crystal	case	functional	remark	Bader effective charge of aluminum in the ground state [e]	final-state partial charge on Al from Bader analysis, including the charge of the core hole [e]
AlN(0001) slab with three F adatoms per four first-layer Al atoms	surface Al atom (bonded to 3 N, and to N of the adsorbate; 1.6 Å below the adsorbate-free surface's top heavy atom) beside intact adsorbed SiMe3(NMe2), adsorbed at an areal density of 1.00/nm²	r2SCAN on r2SCAN+rVV10 geometries	the slab has an unscreened polarization field; a bond of the surface opens	2.40	2.59